Simulation summary

compound; case; method; remark; thermodynamic charge-state transition energy (+1/0) from the valence band top of In₀.₅Ga₀.₅As [eV]; trap depth below the In₀.₅Ga₀.₅As conduction band edge, +1/0 transition [eV]; (+1/0) charge transition level above the a-Al₂O₃ VBM [eV]; E_C − E_t (+1/0, a-Al₂O₃) [eV]
an O vacancy near the interface of Al2O3 on In0.5Ga0.5As(110); 2.5 Å into the amorphous Al2O3 from interface 2, the lower (110) face of In0.5Ga0.5As against Al2O3, at a site bonded to 3 Al; HSE06; "one site in one model; one charge is only metastable; not converged with the cell's size; this method missed its lab check"; -0.66; 1.18; 2.75; 2.69